First-principles data

At the DFT (r2SCAN) level, NaHSe [P21/m] shows an enthalpy of formation of -0.71 eV per atom. Measurements on NaHSe (phase not stated) find a formation enthalpy of -27.8 kcal/mol (298 K). According to DFT (r2SCAN), K2Ba13S14 [I4/m] has an enthalpy of formation of -2.26 eV per atom. According to r2SCAN+rVV10, hexagonal Cl₆Eu₂Sn [No. 189] has an enthalpy of formation of -2.28 eV per atom. At the DFT (r2SCAN) level, orthorhombic Be₂Ir₂Pr [No. 70] shows an enthalpy of formation of -0.63 eV per atom. According to r2SCAN+rVV10, monoclinic Cl₆CsHg₂Sc [No. 12] has an enthalpy of formation of -1.76 eV per atom. At the DFT (r2SCAN) level, NbS [P-6m2] shows an enthalpy of formation of -1.07 eV per atom. According to r2SCAN+rVV10, Si(NH2)2 [Cmc21] has an enthalpy of formation of -0.39 eV per atom. At the rev-vdW-DF2 level, Sb2Te3 [C2/m] shows an enthalpy of formation of -0.11 eV per atom. As measured, Sb2Te3 (rhombohedral, R-3m) has a formation enthalpy of -56.5 kJ/mol (298 K).